{"compound": "Pt4NiGa", "space_group": "Cmmm", "system": "(010) surface, 11.1 Å film", "method": "DFT-PBEsol", "theoretical band gap [eV]": 0.00}
{"compound": "Al6Cu3Ni2Co", "space_group": "Cmmm, No. 65", "method": "hybrid DFT (HSE06)", "remark": "doubtful", "bulk modulus [GPa]": 142}
{"compound": "MoNb2CN2", "space_group": "P3m1, No. 156", "system": "neutral nitrogen on the carbon site (NC), simulation box of 24 atoms", "method": "DFT-PBEsol", "density of states within about 0.4 eV of the Fermi level [states/eV per atom]": 0.185}
{"compound": "rhombohedral calcium monouranate", "method": "MACE-MPA-0 (machine-learned potential)", "volume [Å³ per atom]": 13.1}
{"compound": "Cs2TaBr6", "space_group": "P-3m1", "system": "(0001) surface, 12.5 Å film", "method": "DFT (LDA)", "density of states within about 0.2 eV of the Fermi level [states/eV per atom]": 1.128}
{"compound": "TiHg2Cd", "space_group": "P4/mmm", "system": "neutral Hg vacancy, 32-atom cell", "method": "r2SCAN+D3(BJ)-ATM", "density of states within about 0.4 eV of the Fermi level [states/eV per atom]": 0.593, "spin polarisation near the Fermi level [%]": 0.75, "net spin moment of the cell [μB]": 13.88, "largest spin moment on one atom [μB]": 1.476}
{"compound": "CuPd6AuSn4", "space_group": "P-3m1", "method": "DFT (r2SCAN)", "lattice constant a [Å]": 4.547, "lattice constant c [Å]": 11.31}
{"compound": "CdI2-type hafnium(IV) sulfide", "system": "substitutional strontium impurity at the hafnium site (SrHf), 1/9 substitution", "method": "optB88-vdW", "theoretical widest gap near the Fermi level [eV]": 1.139, "theoretical gap between filled and empty levels [eV]": 0.000, "lab value": "HfS2 (P-3m1): band gap 1.96 eV (n-type)"}
{"compound": "FeAl", "space_group": "Imma", "system": "(110) surface, 9.6 Å film", "method": "r2SCAN+rVV10", "work function [eV]": 4.40}
{"compound": "VNb2TaN4", "space_group": "P-6m2, No. 187", "system": "substitutional tungsten impurity at the vanadium site (W_V), 1/4 substitution", "method": "PET-OMat-S (machine-learned potential)", "substitution energy [eV]": 1.18}
{"compound": "PtSc6Te2", "space_group": "P31m, No. 157", "system": "neutral nitrogen interstitial (N_i), simulation box of 27 atoms", "method": "hybrid DFT (HSE06)", "density of states within about 0.4 eV of the Fermi level [states/eV per atom]": 0.664}
{"compound": "Cd3MgSTe3", "space_group": "P3m1, No. 156", "system": "substitutional chlorine impurity at the sulfur site (ClS), 1/4 substitution", "method": "hybrid DFT (HSE06)", "theoretical widest gap near the Fermi level [eV]": 1.394, "theoretical gap between filled and empty levels [eV]": 0.000}
{"compound": "Zn6Ir2Mg", "system": "(11-20)-cut slab, thickness ≈ 7 Å, indexed as {10-10} in the underlying hexagonal cell, In substituted for the outermost Zn", "method": "HISS+SOC", "density of states within about 0.2 eV of the Fermi level [states/eV per atom]": 0.268}
{"compound": "CoCu6Al", "space_group": "R-3m", "system": "(11-20) surface, 4.0 Å film", "method": "DFT-PBEsol", "surface energy [J/m²]": 1.72}
{"compound": "Cd2MgS3", "space_group": "P3m1, No. 156", "system": "substitutional bismuth impurity at the sulfur site (BiS) (site 1 of 6), 1/18 substitution", "method": "DD-r2SCANH", "theoretical gap between filled and empty levels [eV]": 0.000, "net spin moment of the cell [μB]": 1, "largest spin moment on one atom [μB]": 0.358}
{"compound": "MgZn4Se5", "space_group": "I-4", "system": "neutral Se vacancy (next to 1 Mg and 3 Zn), 30-atom cell, from the pure elements", "method": "DFT (LDA)", "remark": "doubtful: it includes the strain energy of another functional's geometry", "formation energy [eV]": 3.94}
{"compound": "AgTaS2 (10-10) surface", "space_group": "P6_3/mmc, No. 194", "system": "14.2 Å thin film", "method": "DFT (LDA)", "work function [eV]": 4.68}
{"compound": "Al4RhIr", "system": "(010)-cut slab, ca. 7 Å thick, in the ordered crystal's own setting, outermost Al sites occupied by Ni", "method": "DFT-PBEsol", "mean distance to the nearest neighbour [Å]": 2.416, "height between the outermost atoms [Å]": 5.093, "distance from a replaced site to the nearest atom of the rest of the film [Å]": 2.353}
{"compound": "SnPt2La5", "space_group": "Fmmm, No. 69", "system": "substitutional yttrium impurity at the lanthanum site (YLa) (3-fold site), 1/20 substitution", "method": "DFT (r2SCAN)", "density of states within about 0.4 eV of the Fermi level [states/eV per atom]": 0.921}
{"compound": "InGe3", "space_group": "I4/mmm", "method": "DFT (r2SCAN)", "density [g/cm³]": 6.686, "mean distance to the nearest neighbour [Å]": 2.951, "lattice constant a [Å]": 5.291, "lattice constant c [Å]": 5.903, "mean distance from In to its 14 nearest neighbours [Å]": 3.222, "mean distance from Ge to its 14 nearest neighbours [Å]": 3.222}
{"compound": "Y6Si2PTe3", "space_group": "C2/m, No. 12", "method": "vdW-DF3-opt1", "density of states within about 0.4 eV of the Fermi level [states/eV per atom]": 0.257}
{"compound": "Zr3NO", "space_group": "R-3", "system": "(0001) surface, 20.8 Å film", "method": "hybrid DFT (HSE06)", "work function [eV]": 4.12}
{"compound": "BeH2 (beryllium dihydride)", "space_group": "I-42d, No. 122", "system": "(110) face, 8.3 Å thin film", "method": "DFT (r2SCAN)", "surface energy [J/m²]": 0.95}
{"compound": "Pt3V2S3Se7", "space_group": "Cm, No. 8", "system": "ultrathin sheet, 1 monolayer", "method": "r2SCAN+D3(BJ)", "remark": "doubtful", "electron affinity [eV]": 5.10}
{"compound": "FeZnPO5", "space_group": "P-1, No. 2", "system": "substitutional antimony impurity at the phosphorus site (SbP), 1/4 substitution", "method": "DFT-PBEsol", "lattice constant a [Å]": 5.536, "lattice constant b [Å]": 5.537, "lattice constant c [Å]": 6.971, "mean distance from the doped site to its 4 nearest neighbours [Å]": 1.896, "change in volume per atom [%]": 3.473}
{"compound": "Sc2YLaO6 (110) surface", "space_group": "Pmn2_1, No. 31", "system": "9.3 Å thin film", "method": "hybrid DFT (HSE06)", "theoretical band gap [eV]": 4.47}
{"compound": "Nb2O2F3 (001) surface", "space_group": "C2/c, No. 15", "system": "8.1 Å thin film", "method": "DFT-PBEsol", "work function [eV]": 3.89}
{"compound": "Co4Fe3", "space_group": "I4/mmm, No. 139", "system": "neutral carbon interstitial (C_i), 35-atom supercell, Fe-rich conditions", "method": "PET-OMat-S (machine-learned potential)", "formation energy [eV]": 1.28}
{"compound": "half-Heusler SnCoTa", "system": "substitutional titanium impurity at the tantalum site (TiTa), 1/8 substitution", "method": "DFT (r2SCAN)", "substitution energy [eV]": 0.01}
{"compound": "Rh8Ni", "space_group": "I4/mmm", "system": "(110) surface, 22.5 Å film", "method": "hybrid DFT (HSE06)", "theoretical band gap [eV]": 0.00}
{"compound": "L12 CuAu3 (311) surface", "system": "4.8 Å thin film", "method": "WC", "density of states within about 0.2 eV of the Fermi level [states/eV per atom]": 0.271}
{"compound": "Sb4Te3", "space_group": "C2/m, No. 12", "system": "substitutional tin impurity at the antimony site (SnSb) (site 4 of 4), 1/24 substitution", "method": "DFT (LDA)", "theoretical gap between filled and empty levels [eV]": 0.000}